r²SCAN run on ZrTiMn3Ni intermetallic (space group R3m, no. 160) finished: B_0 = 113 GPa
r²SCAN run on FeCoPd3Ge3 (space group P-31m) finished: shear modulus μ = 47 GPa, Young's modulus = 125 GPa
r2SCAN+U run on Cu2Mg3MnV4O16 (space group C2/m) (remark: the magnetic order is undecided) finished: largest atom-resolved magnetic moment = 4.10 Bohr magnetons, magnetisation μ_0M = 0.12 T, energy change from FM to the most stable non-FM ordering = -21 meV per magnetic atom
r²SCAN run on Co5Pd3 intermetallic (space group R-3m, no. 166) (remark: the magnetic order is undecided) finished: magnetic moment per atom = 1.30 μB/atom
r2SCAN+rVV10 run on In4BiAs3 (indium bismuth arsenide) (space group I-42m, no. 121) finished: shear modulus μ = 25 GPa, Young's modulus = 64 GPa
r2SCAN+U run on calcite-type chromium borate finished: shear modulus μ = 125 GPa, Young's modulus = 314 GPa
r²SCAN run on MgVO2 (space group P2/c), (101) surface finished: E_surf = 1.25 J/m2
r²SCAN run on SrSnNbN3 (strontium tin niobium nitride) (space group Pbcn, no. 60) finished: atomic volume = 16.4 Å3/atom
r2SCAN+rVV10 run on Sc2TiSnO6 (space group R-3) finished: D_calc = 4.33 g/cm³, ΔE vs. competing phases = 85 meV/atom, E_coh = 6.57 eV/atom
r²SCAN run on CoRh2 intermetallic (space group P42/mnm, no. 136) finished: ΔH_f = 0.12 eV/atom
r2SCAN+rVV10 run on Sc2S3 (space group C2/m) finished: magnetic moment per atom = 0.00 μB/atom
r2SCAN+rVV10 run on Sc2GeSe5 (space group R-3m, no. 166) finished: ΔH_f = -1.21 eV/atom
r²SCAN run on Mn4CoGa intermetallic (space group P42/mmc, no. 131) finished: magnetic moment per atom = 0.00 μB/atom
r2SCAN+U run on copper metaborate (space group R-3, no. 148) finished: ΔH_f = -2.03 eV/atom
r2SCAN+rVV10 run on Ag4Mn3V5S16 (silver manganese vanadium sulfide) (space group P1, no. 1) finished: D_calc = 4.37 g/cm³, ΔE vs. competing phases = 1 meV/atom, E_coh = 4.31 eV/atom, DOS at the Fermi level = 0.31 per eV per atom
r2SCAN+rVV10 run on GaHfF7 (gallium hafnium fluoride) (space group Cmme, no. 67) finished: magnetic moment per atom = 0.00 μB/atom